1. AlSb (aluminium antimonide) [F-43m, #216], (110) facet, film 10.9 angstroms in thickness: vdW-DF-C09 electron affinity χ 4.18 eV; vs experimental value: electron affinity 3.65 eV (single crystal, (110) face, photoelectric threshold minus gap)
2. ordered SnS0.5Se1.5 [Pc, #7], isolated sheet, 2L: HSE06@PBE (remark: doubtful) electron affinity χ 4.95 eV